DFT results

Formula & Case & Functional & Remark & Result \\
\hline
β-Si$_{3}$N$_{4}$(0001) with NH$_{2}$ and NH coverages of 6.0 and 6.0 nm⁻² & band of the Si-N stretch of NH2 bonded to Si (mixed with the motion of the slab's own bonds; 2 modes per cell) at the reacting site before the step N-H* + SiMe2(NMe2)2 → N-SiMe(NMe2)2* + CH4, 1.5 nm² surface cell & rev-vdW-DF2 & such values missed their lab check in r2SCAN+rVV10 & ω$_{harm}$ (intensity-weighted mean) 811 1/cm \\
hydroxylated α-Al$_{2}$O$_{3}$(0001) with a bridging OH density of 15.3 nm⁻² & band of the symmetric Si-C stretch of CH3 bonded to Si (mixed with the skeletal bend at Si bonded to two C, N and O; one mode per cell) at the reacting site after the step O-H* + SiMe2(NMe2)2 → O-SiMe2(NMe2)* + HNMe2, 1.4 nm² surface cell & GGA-PBEsol & such values missed their lab check in r2SCAN+rVV10; the product may have lower forms & harm. freq. 666 1/cm \\
SiO$_{2}$(101) (α-cristobalite, 4.9 single silanols/nm²) & band of the Si-O stretch of OH bonded to Si (mixed with the bend of OH bonded to Si; motion of the slab's own bonds; one mode per cell) at the reacting site before the step O-H* + SiMe3Cl → O-SiMe2Cl* + CH4, 1.6 nm² surface cell & r²SCAN+rVV10 & such values missed their lab check in r2SCAN+rVV10 & harm. freq. 907 1/cm \\
baddeleyite-type hafnium oxide & (Si$_{Hf}$–N$_{i}$) defect complex, charge -1, at a 4-fold site of O, C1 symmetry, local vibrational mode: the 2nd highest of 4 & RPBE at r²SCAN's lattice & its lab check passed, but had no case like this & harm. freq. 876 1/cm \\
4H-silicon carbide & (C$_{Si}$–Si$_{C}$) defect complex, 4H polytype, charge 0, Cs symmetry, local vibrational mode: the 3rd highest of 4, in a phonon gap & RPBE at r²SCAN's lattice & its lab check passed, but had no case like this & harm. freq. 719 1/cm \\
hydroxylated (010)-oriented β-Ga$_{2}$O$_{3}$ surface with 5.8 × 10¹⁴ terminal and 5.8 × 10¹⁴ bridging OH per cm² & band of the O-H stretch of hydrogen-bonded OH bonded to two Ga (the 4th highest in wavenumber of 4 such; 2 modes per cell), 1.4 nm² surface cell & r²SCAN+rVV10 & such values missed their lab check in r2SCAN+rVV10; noisy force constants & ω$_{harm}$ (intensity-weighted mean) 2932 1/cm; harmonic frequency of the deuterated isotopologue (D replacing H) 2143 1/cm \\
bare buckled-dimer Si(100)-p(2×2) surface & band of the antisymmetric C-H stretch of CH3 bonded to C (mixed with the antisymmetric C-H stretch of CH3 bonded to N; 8 modes per cell) at the reacting site after the step Hf(NEtMe)4 → Hf(NEtMe)3* + NEtMe*, 1.2 nm² surface cell & r²SCAN+rVV10 & the product may have lower forms & ω$_{harm}$ (intensity-weighted mean) 3082 1/cm; anharmonic frequency (Morse estimate) 2953 1/cm; harmonic frequency of the deuterated isotopologue (D replacing H) 2281 1/cm \\
m-zirconia & (Mg$_{Zr}$–H$_{i}$) defect complex, charge -1, C1 symmetry, local vibrational mode: the 2nd highest of 2, a bend or wag of H across its bond to O & HSE06 at r²SCAN's lattice & - & harm. freq. 1115 1/cm \\